LDA gives the (11-20) surface of Fe2CoNi (space group R3m) (3.7 Å film) (remark: doubtful: it includes the strain energy of another functional's geometry) a surface energy γ of 3.27 J/m2.